DFT results

crystal & space group & system & functional & remark & ²⁹Si principal hyperfine coupling constant (smallest in magnitude) [MHz] & middle principal silicon-29 HFC value by magnitude [MHz] & ²⁹Si principal hyperfine coupling constant of largest magnitude [MHz] \\
\hline
c-elemental silicon & - & substitutional Cl atom, charge 0, spin 1/2, about C1 symmetry, nucleus: Si with 4 Si at 2.35 to 2.36 Å, 3.63 Å from the atom with the most spin & HSE06 & may be spin-contaminated; the isotropic part lacks core polarization & -38.4 & -40.4 & -49.7 \\
4H-SiC & P63mc & Be on Si's site next to interstitial H, 4H polytype, charge 0, spin 1/2, on the quasi-cubic site of Si, about C1 symmetry, nucleus: Si with 4 C at 1.87 to 1.90 Å, 1.87 Å from the atom with the most spin & HSE06 & the isotropic part lacks core polarization & 15.9 & 19.5 & 19.7 \\